Computed values

ordered In$_{0.4}$Ga$_{0.4}$Al$_{0.2}$As [R3m], (11$\bar{2}$0) face, t$_{film}$ = 6.3 Å by PBE => nearest-neighbor distance averaged over all atoms 2.513 Å, height difference between the highest and lowest nuclei in the film 4.906 Å, closest atom–atom distance 2.451 Å
rhombohedral Bi₂SSeTe [R3m], isolated sheet, 2-layer slab by PBE+D3(BJ) => energy of cleavage 0.41 J m-2
fcc Ti, (111) face, t$_{film}$ = 9.5 Å by LDA => electronic density of states near the Fermi level (within about 0.2 eV) 2.010 states/eV per atom
Li$_2$GeO$_3$ [Cmc2$_1$], (100) face, t$_{film}$ = 14.5 Å by HSE06@PBE => electron affinity 1.86 eV
RuCuAl12 [Amm2], Ga substituting for Al (next to 9 Al and 2 Ru), 1 in 48 by r2SCAN => doped-site bond distance d$_{avg}$, averaged over the 11 nearest neighbours 2.834 Å, atomic volume change ΔΩ/Ω$_0$ 0.049 %
rock-salt PbTe [Fm$\bar{3}$m], (110) face, t$_{film}$ = 11.4 Å by revPBE => electron affinity 4.17 eV [expt.: PbTe (Fm-3m): electron affinity 4.6 eV]
PdAu [R-3m], (11-20) surface, 8.5 Å film by r2SCAN (remark: doubtful: it includes the strain energy of another functional's geometry) => specific surface energy 1.48 J m-2
BaSi2 [I41/amd] by optB88-vdW => electronic density of states near the Fermi level (within about 0.4 eV) 0.320 states/eV per atom
ordered CoGe$_{0.25}$Si$_{0.75}$ [R3], neutral Ge vacancy (VGe), 32-site supercell by LDA (remark: doubtful: the moment doesn't fit the electron count, so bands are partly filled on this k-mesh) => M$_{tot}$ per cell 3.843 Bohr magnetons, highest spin moment of any atom 0.458 Bohr magnetons
rock-salt NaF [Fm$\bar{3}$m] by PBEsol => cell length a 4.646 Å, mass density 2.781 g/cc, nearest-neighbor distance averaged over all atoms 2.323 Å, mean interatomic distance between sodium and its 6 nearest neighbouring atoms 2.323 Å [expt.: a = 4.62 Å (cubic), density 2.79 g/cm³ (cubic, single crystal, 298 K)]
Ni$_2$CoSi$_6$ [I4/mmm] by PBEsol => electronic density of states near the Fermi level (within about 0.2 eV) 0.165 states/eV per atom
Sb₂SSeTe [R3m, #160] by PBE+D3(BJ) => cell length a 4.058 Å, unit-cell parameter c 28.21 Å, mass density 5.971 g/cc, nearest-neighbor distance averaged over all atoms 2.856 Å, mean interlayer distance 9.402 Å